Computed values

Compound	Functional	Remark	Index of refraction at 633 nm
amorphous SnAlInOx (Sn:Al:In = 52:30:18)	r2SCAN with HSE06's shift	a learned potential made the glass	1.981
amorphous aluminum lanthanum oxide (Al0.83La0.17O1.5)	r2SCAN with HSE06's shift	a learned potential made the glass	1.762
amorphous InZnWOx (In:Zn:W = 57:35:8)	r2SCAN with HSE06's shift	a learned potential made the glass	2.125
amorphous In64Ga18Ge18 oxide	r2SCAN with HSE06's shift	a learned potential made the glass	2.033
amorphous Si0.486C0.216N0.297:H (26 at.% H, 2.189 g/cc)	r2SCAN with HSE06's shift	a learned potential made the glass; this method failed a lab check: refractive index	2.060
amorphous Si0.574N0.426:H (6 at.% H, 2.490 g/cc)	r2SCAN with HSE06's shift	a learned potential made the glass; this method failed a lab check: refractive index	2.755
amorphous ZnMgAlGaOx (Zn:Mg:Al:Ga = 49:26:18:7)	r2SCAN with HSE06's shift	a learned potential made the glass	1.851
amorphous C51Si31H18 at 2.512 g/cm³	r2SCAN with HSE06's shift	a learned potential made the glass; this method failed a lab check: refractive index	2.498
amorphous InZnGeOx (In:Zn:Ge = 69:23:8)	r2SCAN with HSE06's shift	a learned potential made the glass	2.119
amorphous ZnInSiOx (Zn:In:Si = 36:35:29)	r2SCAN with HSE06's shift	a learned potential made the glass	1.870
amorphous ZnInZrGaOx (Zn:In:Zr:Ga = 46:26:15:13)	r2SCAN with HSE06's shift	a learned potential made the glass	2.057
amorphous Sn37In30Ga20Zn13 oxide	r2SCAN with HSE06's shift	a learned potential made the glass	2.046